the Kr–Rh pair (neutral atoms, isolated) (lowest state found, classical two-body scattering using the repulsive portion of V(R), COM collision energy) was studied in scalar-relativistic ωB97M-V (remark: not checked against measurements), where its momentum transfer cross-section σ_mt at a collision energy of 100 eV equals 4.65 Å², its momentum transfer cross-section σ_mt at a collision energy of 300 eV equals 3.00 Å², its momentum transfer cross-section σ_mt at a collision energy of 1000 eV equals 1.67 Å² and its momentum transfer cross-section σ_mt at a collision energy of 3000 eV equals 0.868 Å².
Within ωB97M-V//ωB97X-D3(BJ), gaseous Hf(O)H (name: hydridooxohafnium) (remark: not checked against measurements) is found to have a vertical ionization energy of 7.45 eV, an IP_ad (cation rearranges during geometry optimization) of 7.30 eV, an EA_v of 1.45 eV, an AEA of 1.49 eV and a vertical detachment energy of the anion of 1.56 eV.
Within HSE06, F in an interstitial position in alpha-quartz silica (charge 0, spin 1/2, about C1 symmetry, nucleus: O with 2 Si at 1.60 to 1.62 Å, 2.57 Å from the atom with the most spin) is found to have a ¹⁷O A-tensor eigenvalue of smallest magnitude of -5.38 MHz, an oxygen-17 hyperfine interaction tensor eigenvalue with the middle absolute value of -5.54 MHz, a ¹⁷O principal hyperfine coupling constant (largest in magnitude) of -24.1 MHz and a core correction A_1c to the ¹⁷O Fermi-contact hyperfine coupling of 4.75 MHz.
the aqueous-phase conversion of [Fe(H2O)6]³⁺ to [Fe(C3H2O4)(H2O)4]⁺ by uptake of C3H2O4²⁻ and loss of 2 H2O (ligand, in any protonation state: malonate) was studied in r²SCAN-D4/SMD//B3LYP-D4 with no outer waters (remark: the same calculation in ωB97M-V/SMD missed its lab check; the method's mean absolute error on like measurements is 8.8 log units), where its binding constant expressed as log10 K at 25 °C equals 30.2.
an isolated pair of neutral Mg and Pt atoms (lowest electronic state found, relative to the separate atoms) was studied in scalar-relativistic MP2 (remark: not checked against measurements), where its two-body interaction energy at 0.6 Å separation equals 764.4 eV, its two-body interaction energy at 0.7 Å separation equals 451.4 eV and its two-body interaction energy at 0.8 Å separation equals 277.9 eV.
An O atom (bonded to 1 Ga and 2 Zn; to 1 Ga and 3 Zn without the defect; 2.71 Å from the defect) at an O vacancy holding one H (charge +1; as H on metal; the missing O was bonded to 1 Ga and 2 Zn; nearest metals Ga at 1.9 Å, Zn at 2.0 Å, Zn at 2.8 Å, Zn at 3.0 Å and Zn at 3.3 Å) in amorphous In-Ga-Zn oxide (In:Ga:Zn = 2:1:1) was studied in r2SCAN (remark: such values missed their lab check; a learned potential made the glass), where its C_Q (e²qQ/h) of ¹⁷O equals 5.55 MHz and its EFG asymmetry parameter η equals 0.40.
Within scalar-relativistic LDA, the Cl–Ca pair (neutral atoms, isolated) (lowest electronic state found, head-on collision, vs. center-of-mass energy) (remark: not checked against measurements) is found to have a distance of closest approach at 1 eV of 1.711 Å, a distance of closest approach at 3 eV of 1.646 Å, a distance of closest approach at 10 eV of 1.489 Å, a distance of closest approach at 30 eV of 1.251 Å, a distance of closest approach at 100 eV of 0.952 Å and a distance of closest approach at 300 eV of 0.709 Å.
Within ωB97X-D3(BJ), the gas-phase silylation TS for MoO2F2 + SiHCl3 → MoO2(SiCl3)F + HF (via the spin-singlet route) is found to have a d(Mo–F) of the breaking bond of 2.11 Å, a Mayer bond order of the breaking Mo–F bond of 0.39, a d(H–Si) of the breaking bond of 1.83 Å, a Mayer bond order of the breaking H–Si bond of 0.28, a Mo-Si distance (forming bond) of 2.79 Å and a Mayer bond index for the forming Mo-Si bond of 0.58.
the gas-phase dissociation Zr(NMe2)(OH)2 → Zr(OH)2 + NMe2 was studied in CCSD(T)//ωB97X-D3(BJ) (remark: not checked against measurements; a ground state's spin is unsure), where its dissociation energy at 0 K equals 4.17 eV.
The reaction Hf(OiPr)4 → Hf(OiPr)3* + OiPr* (Hf(OiPr)4 = tetraisopropoxohafnium) at a full inhibitor layer of butanethiol (bound by BuSH → C4H9* + S* + ½ H2; 2.7 per nm²) on pristine W(110) (surface cell area 1.48 nm²) was studied in r²SCAN+rVV10 (remark: not checked against measurements; the inhibitors move aside, over an unknown barrier), where its final-state energy with products adsorbed, relative to reactants at infinite separation equals -1.06 eV.
Within HSE06 at r²SCAN's lattice, a Mg substitutional on Ga next to a Sc substitutional on Ga in gallium nitride (q = -1, point group Cs) is found to have an average Mg–N bond length over 4 bonds to the defect Mg of 2.039 Å.
IrScGe in Pnma (r2SCAN-optimized geometry with lattice parameters b < a < c) was studied in HSE06 (remark: its Fermi surface is small, so slight doping could change this greatly), where its areal ballistic conductance for transport normal to the (111) plane equals 0.0479 ×10¹⁵ S/m².